First-principles data

ordered Sn0.5Ge0.5O2 (No. 65) | rev-vdW-DF2 | density 6.46 g/cm³ | energy above competing phases 45 meV/atom
calcite-type GaBO3 (R-3c) | r2SCAN+rVV10 | calculated band gap 5.03 eV
ordered AlSb0.125As0.875 (No. 216), Co on the Al site (CoAl) | r2SCAN, against HSE06's band edges | defect's acceptor level, above the valence-band top 0.70 eV | defect's deepest level, from the nearer band edge 0.70 eV
tetragonal SrMoO4 | DFT-HSE06 | calculated least direct gap 5.41 eV | calculated band gap with spin-orbit coupling 5.41 eV | density 4.65 g/cm³ | energy above competing phases -267 meV/atom [observed: density = 4.662 g/cm³ (scheelite)]
zirconium manganese germanide (ZrMnGe) (No. 62), (1 1 2) surface plane | DFT-r2SCAN | work function 4.13 eV
Li8Cd intermetallic (No. 139) | DFT-r2SCAN | volume 19.7 Å³/atom
yttrium gallium selenide (Y2GaSe) (No. 63) | DFT-r2SCAN | bulk modulus 78 GPa
Fe3Zn2 intermetallic (No. 2) | DFT-r2SCAN | formation energy 0.03 eV/atom
AgGaTeS (No. 9), Sb on the Te site (SbTe) | the study of a defect (r2SCAN+rVV10, along one configuration coordinate) | width of the defect's emission band at half its height, at 300 K 0.22 eV | defect's Huang-Rhys factor 7.1
barium lanthanum fluoride (BaLa2F8) (No. 12) | r2SCAN+rVV10 | density 5.44 g/cm³ | cohesive energy 6.05 eV/atom
titanium antimonide (Ti5Sb3) (No. 62), (0 1 0) surface plane | DFT-r2SCAN (remark: on (010), next to Ti) | energy of H2's fragments side by side in r2SCAN -0.69 eV
Cu2CdGeTe3Se (No. 8) | DFT-HSE06 | calculated band gap 0.65 eV